Computed values

When SbAsTa2O8 (P1) is calculated with GW (G0W0@PBE), the calculated minimum direct energy gap is 3.985 eV.

When CeCu3GaAl (#10) ((010)-plane biaxial strain: +2.4%) is calculated with LDA, the maximum first-shell Al–neighbour separation r_max is 2.664 Å and the strain along the (010) plane normal is -1.730 %.